Calculated properties

hydrogen in platinum at 400 K by r2SCAN => segregation energy at the deepest site -0.618 eV, volume added per dissolved atom 4.03 Å³
ruthenium in aluminum at 600 K by r2SCAN => segregation energy at the deepest site -0.571 eV, volume added per dissolved atom -7.59 Å³
antimony in platinum at 400 K by r2SCAN => segregation energy at the deepest site -0.933 eV, volume added per dissolved atom 4.46 Å³